Simulation summary

[ωB97M-V/C-PCM//B3LYP-D4] HF attack on SiH₃–OSiH₃ (molecular model of hydridosilsesquioxane) in water with cleavage of the Si–O bond, 3 further explicit waters, etchant at 1 mol/L, associative path (remark: this method missed its lab check): ΔG‡ at 25 °C (maximum rise in G from the reactants or any prior minimum) = 62.7 kJ mol⁻¹, log10 of the per-bond transition state theory rate in s⁻¹ at 25 °C in 1 M etchant = 1.8
[r²SCAN-D4/SMD//B3LYP-D4] aqueous cleavage of the Hf-O bond of Hf(OH)3-OTi(OH)3 (a cluster model of doped or mixed HfO2) by HF, 3 further explicit waters, etchant at 1 mol/L, a path on which the metal first binds the new group (remark: this method missed its lab check; the metal has fewer neighbors than in many solids, so may react far more easily than its film; the metal may hold too few waters; ωB97M-V's barriers on metals are below measured ones; forms with a further bridge, which can be much lower, were left out): ΔG‡ at 25 °C (maximum rise in G from the reactants or any prior minimum) = 64.1 kJ mol⁻¹, log10 of the per-bond transition state theory rate in s⁻¹ at 25 °C in 1 M etchant = 1.6
[PBE0-D3(BJ)/SMD//B3LYP-D4] water-induced Ge–Si bond scission in aqueous GeH(SiH₃)F-SiH₃ (a molecular model of SiGe), 3 further explicit waters, in pure water, associative path (remark: this method missed its lab check; ωB97M-V's barriers for Ge and SiGe are far above those from measured etch rates): ΔG‡ at 25 °C (maximum rise in G from the reactants or any prior minimum) = 154.5 kJ mol⁻¹, log₁₀(k_TST/s⁻¹) per bond (pure H₂O, 25 °C) = -14.3
[LC-ωPBE-D3(BJ)/SMD//B3LYP-D4] the aqueous cleavage of the Ge-H bond of Ge(GeH3)2F-H (a cluster model of germanium) by OH⁻, 3 further explicit waters, etchant at 1 mol/L, associative path (remark: this method missed its lab check; rough, as its top isn't a saddle; ωB97M-V's barriers for Ge and SiGe are far above those from measured etch rates): ΔG‡ at 25 °C (maximum rise in G from the reactants or any prior minimum) = 103.8 kJ mol⁻¹, log10 of the per-bond transition state theory rate in s⁻¹ at 25 °C in 1 M etchant = -5.4
[LC-ωPBE-D3(BJ)/SMD//B3LYP-D4] B–O bond cleavage in BF₂-OSi(OH)₃ (a borosilicate glass cluster model) by HF₂⁻ in aqueous solution, 3 further explicit waters, etchant at 1 mol/L, associative path (remark: this method missed its lab check; rough, as its top isn't a saddle; a lower path may exist): ΔG‡ at 25 °C (maximum rise in G from the reactants or any prior minimum) = 114.1 kJ mol⁻¹, log10 of the per-bond transition state theory rate in s⁻¹ at 25 °C in 1 M etchant = -7.2
[ωB97M-V/C-PCM//B3LYP-D4] the aqueous cleavage of the Si-Si bond of SiH2(OH)-SiH2OH (a cluster model of silicon) by OH⁻, 3 further explicit waters, etchant at 1 mol/L, associative path (remark: this method missed its lab check): ΔG‡ at 25 °C (maximum rise in G from the reactants or any prior minimum) = 40.6 kJ mol⁻¹, log10 of the per-bond transition state theory rate in s⁻¹ at 25 °C in 1 M etchant = 5.7
[DLPNO-CCSD(T)/CBS//B3LYP-D4 plus ωB97M-V/SMD solvation] Si-N cleavage reaction in silicon nitride wet etching by aqueous OH⁻ (model cluster Si(NH₂)₂(OH)-NHSiH₃), no further explicit waters, etchant at 1 mol/L, associative path (remark: this method missed its lab check; with so few waters the separated reactants lie too high, so the etchant seems too reactive; ωB97M-V's Si-N barriers are far below those from measured etch rates): ΔG‡ at 25 °C (maximum rise in G from the reactants or any prior minimum) = 72.5 kJ mol⁻¹, log10 of the per-bond transition state theory rate in s⁻¹ at 25 °C in 1 M etchant = 0.1
[r²SCAN-D4/SMD//B3LYP-D4] Si-Si bond cleavage by aqueous OH⁻ in the Si(OSiH₃)₂(SiH₃)-SiH₃ cluster model of silicon beneath its native oxide, 3 further explicit waters, etchant at 1 mol/L, associative path (remark: this method missed its lab check; rough, as its top isn't a saddle): ΔG‡ at 25 °C (maximum rise in G from the reactants or any prior minimum) = 34.0 kJ mol⁻¹, log10 of the per-bond transition state theory rate in s⁻¹ at 25 °C in 1 M etchant = 6.8
[DLPNO-CCSD(T)/CBS//B3LYP-D4 plus ωB97M-V/SMD solvation] aqueous cleavage of the Si-C bond of Si(OH)3-CH2Cl (a cluster model of a low-k film, as made or after a plasma) by acid hydrolysis with H3O⁺, 3 further explicit waters, etchant at 1 mol/L, an alternative to the lowest path found, associative path (remark: this method missed its lab check; probably too high, as the hydronium must stay beside the bond): ΔG‡ at 25 °C (maximum rise in G from the reactants or any prior minimum) = 211.6 kJ mol⁻¹
[PBE0-D3(BJ)/SMD//B3LYP-D4] silicon–hydrogen bond scission in Si(OH)₂F-H on reaction with OH⁻ under aqueous conditions, 3 further explicit waters, etchant at 1 mol/L, an alternative to the lowest path found, associative path (remark: this method missed its lab check): ΔG‡ at 25 °C (maximum rise in G from the reactants or any prior minimum) = 55.3 kJ mol⁻¹
[LC-ωPBE-D3(BJ)/SMD//B3LYP-D4] H₂SO₄-induced splitting of Zr(OH)₃-OZr(OH)₃ (ZrO₂ model cluster) at its Zr–O bond under aqueous conditions, 3 further explicit waters, etchant at 1 mol/L, its parts already together, a path on which the metal first binds the new group (remark: this method missed its lab check; the metal has fewer neighbors than in many solids, so may react far more easily than its film; the metal may hold too few waters; ωB97M-V's barriers on metals are below measured ones; forms with a further bridge, which can be much lower, were left out): ΔG‡ at 25 °C (maximum rise in G from the reactants or any prior minimum) = 48.9 kJ mol⁻¹, log10 of the reaction rate per bond in 1/s from the Eyring equation at 25 °C with the preassociated etchant complex at 1 M = 4.2
[PBE0-D3(BJ)/SMD//B3LYP-D4] reaction of the silicon oxynitride model cluster Si(NHSiH₃)(OSiH₃)(OH)-OSiH₃ with HF in water to break the Si–O bond, 3 further explicit waters, etchant at 1 mol/L, an alternative to the lowest path found, associative path (remark: this method missed its lab check; a structure keeps a stray imaginary mode): ΔG‡ at 25 °C (maximum rise in G from the reactants or any prior minimum) = 61.0 kJ mol⁻¹
[LC-ωPBE-D3(BJ)/SMD//B3LYP-D4] the aqueous cleavage of the Si-O bond of Si(OH)-O at a bridgehead of the cage Si(OSiH2O)3SiH (a cluster model of SiO2) by HF2⁻, 3 further explicit waters, etchant at 1 mol/L, associative path (remark: this method missed its lab check): ΔG‡ at 25 °C (maximum rise in G from the reactants or any prior minimum) = 52.4 kJ mol⁻¹, log10 of the per-bond transition state theory rate in s⁻¹ at 25 °C in 1 M etchant = 3.6
[LC-ωPBE-D3(BJ)/SMD//B3LYP-D4] H₃PO₄-assisted Si-N hydrolysis step in aqueous etching of SiCN (modeled by the Si(OH)₃-N(CH₃)₂ cluster), 3 further explicit waters, etchant at 1 mol/L, associative path (remark: this method missed its lab check; ωB97M-V's Si-N barriers are far below those from measured etch rates): Gibbs free energy of activation ΔG‡ at 25 °C for the greatest climb from the reactants or any previously reached minimum (whether or not on the path) = 36.4 kJ mol⁻¹, log10 of the per-bond transition state theory rate in s⁻¹ at 25 °C in 1 M etchant = 6.4
[ωB97M-V/SMD//B3LYP-D4] aqueous-phase Si–H bond breaking induced by F⁻ in the Si(SiH₃)(OH)₂–H cluster representing Si, 3 further explicit waters, etchant at 1 mol/L, associative path (remark: this method missed its lab check): ΔG‡ at 25 °C (maximum rise in G from the reactants or any prior minimum) = 68.2 kJ mol⁻¹, log10 of the per-bond transition state theory rate in s⁻¹ at 25 °C in 1 M etchant = 0.8, base-10 logarithm of the second-order rate constant per bond in L/(mol·s) from the Eyring equation at 25 °C and infinite dilution = 0.8
[ωB97M-V/SMD//B3LYP-D4] cleavage of the Ga–O bond by aqueous OH⁻ in the GaF₂(H₂O)-OGa(OH)₂(H₂O) cluster model of Ga₂O₃, 3 further explicit waters, etchant at 1 mol/L, hydrolysis (remark: this method missed its lab check; the metal has fewer neighbors than in many solids, so may react far more easily than its film; the metal may hold too few waters; ωB97M-V's barriers on metals are below measured ones; forms with a further bridge, which can be much lower, were left out): ΔG‡ at 25 °C (maximum rise in G from the reactants or any prior minimum) = 30.5 kJ mol⁻¹, log10 of the per-bond transition state theory rate in s⁻¹ at 25 °C in 1 M etchant = 7.4
[LC-ωPBE-D3(BJ)/SMD//B3LYP-D4] wet-chemical oxidation of the Si-H bond in a Si(SiH₃)₃-H cluster representing silicon by aqueous HO₂⁻, 3 further explicit waters, etchant at 1 mol/L, multistep oxidation (remark: this method missed its lab check): ΔG‡ at 25 °C (maximum rise in G from the reactants or any prior minimum) = 115.6 kJ mol⁻¹, log10 of the per-bond transition state theory rate in s⁻¹ at 25 °C in 1 M etchant = -7.5
[LC-ωPBE-D3(BJ)/SMD//B3LYP-D4] the aqueous cleavage of the Si-N bond of Si(NH2)2F-NHSiH3 (a cluster model of silicon nitride) by NH2OH (by its O), 3 further explicit waters, etchant at 1 mol/L, an alternative to the lowest path found, associative path (remark: this method missed its lab check; ωB97M-V's Si-N barriers are far below those from measured etch rates): ΔG‡ at 25 °C (maximum rise in G from the reactants or any prior minimum) = 64.3 kJ mol⁻¹
[LC-ωPBE-D3(BJ)/SMD//B3LYP-D4] the aqueous cleavage of the Si-N bond of Si(NH2)2F-NH2 (a cluster model of silicon nitride) by water (helped by H3PO4), 3 further explicit waters, etchant at 1 mol/L, associative path (remark: this method missed its lab check; ωB97M-V's Si-N barriers are far below those from measured etch rates): Gibbs free energy of activation ΔG‡ at 25 °C for the greatest climb from the reactants or any previously reached minimum (whether or not on the path) = 103.6 kJ mol⁻¹, log10 of the per-bond transition state theory rate in s⁻¹ at 25 °C in 1 M etchant = -5.4
[PBE0-D3(BJ)/SMD//B3LYP-D4] the aqueous oxidation of the Ge-Ge bond of GeHF2-GeH3 (a cluster model of germanium) by peracetic acid, 3 further explicit waters, etchant at 1 mol/L, an alternative to the lowest path found, one-step oxidation (remark: this method missed its lab check; ωB97M-V's barriers for Ge and SiGe are far above those from measured etch rates): ΔG‡ at 25 °C (maximum rise in G from the reactants or any prior minimum) = 97.3 kJ mol⁻¹
[r²SCAN-D4/SMD//B3LYP-D4] SiF₃-SnH₃ + HO₂⁻ reaction in aqueous solution (Si–Sn bond oxidation, SiGeSn cluster model), 3 further explicit waters, etchant at 1 mol/L, a second alternative to the lowest path found, multistep oxidation (remark: this method missed its lab check; rough, as a constrained structure stands in for a saddle): ΔG‡ at 25 °C (maximum rise in G from the reactants or any prior minimum) = 29.4 kJ mol⁻¹
[LC-ωPBE-D3(BJ)/SMD//B3LYP-D4] aqueous cleavage of the Ge-Ge bond of GeH2(GeH3)-GeH3 (a cluster model of germanium) by water (helped by ethylenediamine), 3 further explicit waters, etchant at 1 mol/L, direct path with no adduct (remark: this method missed its lab check; ωB97M-V's barriers for Ge and SiGe are far above those from measured etch rates): ΔG‡ at 25 °C (maximum rise in G from the reactants or any prior minimum) = 130.3 kJ mol⁻¹, log10 of the per-bond transition state theory rate in s⁻¹ at 25 °C in 1 M etchant = -10.0
[r²SCAN-D4/SMD//B3LYP-D4] aqueous oxidation of the Si-Si bond of Si(BH3⁻)(SiH3)(OH)-SiH3 (a cluster model of silicon with boron) by H2O2, 3 further explicit waters, etchant at 1 mol/L, one-step oxidation (remark: this method missed its lab check): ΔG‡ at 25 °C (maximum rise in G from the reactants or any prior minimum) = 70.8 kJ mol⁻¹, log10 of the per-bond transition state theory rate in s⁻¹ at 25 °C in 1 M etchant = 0.4
[PBE0-D3(BJ)/SMD//B3LYP-D4] aqueous cleavage of the Si-O bond of Si(OH)2-O in the ring Si(OH)2O(Si(OH)2O) (a cluster model of strained SiO2) by H3PO4, 3 further explicit waters, etchant at 1 mol/L, associative path (remark: this method missed its lab check): ΔG‡ at 25 °C (maximum rise in G from the reactants or any prior minimum) = 14.2 kJ mol⁻¹, log10 of the per-bond transition state theory rate in s⁻¹ at 25 °C in 1 M etchant = 10.3
[PBE0-D3(BJ)/SMD//B3LYP-D4] cleavage of the Si–N bond by aqueous OH⁻ in the Si(OH)₃-NHCH₃ cluster model of SiCN, 3 further explicit waters, etchant at 1 mol/L, associative path (remark: this method missed its lab check; ωB97M-V's Si-N barriers are far below those from measured etch rates): ΔG‡ at 25 °C (maximum rise in G from the reactants or any prior minimum) = 53.3 kJ mol⁻¹, log10 of the per-bond transition state theory rate in s⁻¹ at 25 °C in 1 M etchant = 3.5
[ωB97M-V/SMD//B3LYP-D4] silicon–oxygen bond rupture by F⁻ together with NH₄⁺ in water for the Si(CH₃)(OH)₂–OSiH₃ cluster representing a low-k organosilicate, 3 further explicit waters, etchant at 1 mol/L, its parts already together, associative path (remark: this method missed its lab check): ΔG‡ at 25 °C (maximum rise in G from the reactants or any prior minimum) = 64.4 kJ mol⁻¹, log10 of the reaction rate per bond in 1/s from the Eyring equation at 25 °C with the preassociated etchant complex at 1 M = 1.5
[ωB97M-V/C-PCM//B3LYP-D4] the aqueous cleavage of the Si-Si bond of Si(SiH3)2(OH)-SiH3 (a cluster model of silicon) by water (helped by F⁻), 3 further explicit waters, etchant at 1 mol/L, direct path with no adduct (remark: this method missed its lab check): ΔG‡ at 25 °C (maximum rise in G from the reactants or any prior minimum) = 75.6 kJ mol⁻¹, log10 of the per-bond transition state theory rate in s⁻¹ at 25 °C in 1 M etchant = -0.5
[PBE0-D3(BJ)/SMD//B3LYP-D4] SiGe cluster model Ge(SiH₃)₂(OH)-H undergoing Ge-H oxidation by aqueous HO₂⁻, 3 further explicit waters, etchant at 1 mol/L, an alternative to the lowest path found, one-step oxidation (remark: this method missed its lab check; ωB97M-V's barriers for Ge and SiGe are far above those from measured etch rates): ΔG‡ at 25 °C (maximum rise in G from the reactants or any prior minimum) = 99.9 kJ mol⁻¹
[DLPNO-CCSD(T)/CBS//B3LYP-D4 plus ωB97M-V/SMD solvation] the aqueous cleavage of the Si-Si bond of SiH(SiH3)(OH)-SiH3 (a cluster model of silicon) by HF2⁻, 3 further explicit waters, etchant at 1 mol/L, an alternative to the lowest path found, associative path (remark: this method missed its lab check): ΔG‡ at 25 °C (maximum rise in G from the reactants or any prior minimum) = 74.9 kJ mol⁻¹
[ωB97M-V/SMD//B3LYP-D4] H₃PO₄-induced splitting of Si(OSiH₃)₂F-OSiH₃ (SiO₂ model cluster) at its Si–O bond under aqueous conditions, 3 further explicit waters, etchant at 1 mol/L, associative path (remark: this method missed its lab check): ΔG‡ at 25 °C (maximum rise in G from the reactants or any prior minimum) = 57.1 kJ mol⁻¹, log10 of the per-bond transition state theory rate in s⁻¹ at 25 °C in 1 M etchant = 2.8, base-10 logarithm of the second-order rate constant per bond in L/(mol·s) from the Eyring equation at 25 °C and infinite dilution = 2.8
[PBE0-D3(BJ)/SMD//B3LYP-D4] the aqueous cleavage of the In-O bond of In(OH)2(H2O)-OIn(OH)2(H2O) (a cluster model of In2O3) by NH2OH (by its O), 3 further explicit waters, etchant at 1 mol/L, a path on which the metal first binds the new group (remark: this method missed its lab check; the metal has fewer neighbors than in many solids, so may react far more easily than its film; the metal may hold too few waters; ωB97M-V's barriers on metals are below measured ones; forms with a further bridge, which can be much lower, were left out): Gibbs free energy of activation ΔG‡ at 25 °C for the greatest climb from the reactants or any previously reached minimum (whether or not on the path) = 46.3 kJ mol⁻¹, log10 of the per-bond transition state theory rate in s⁻¹ at 25 °C in 1 M etchant = 4.7
[ωB97M-V/C-PCM//B3LYP-D4] aqueous Si(OH)₃-NHBH₂ + F⁻ reaction (Si–N cleavage, SiBN cluster model), 3 further explicit waters, etchant at 1 mol/L, associative path (remark: this method missed its lab check; ωB97M-V's Si-N barriers are far below those from measured etch rates): ΔG‡ at 25 °C (maximum rise in G from the reactants or any prior minimum) = 84.2 kJ mol⁻¹, log10 of the per-bond transition state theory rate in s⁻¹ at 25 °C in 1 M etchant = -2.0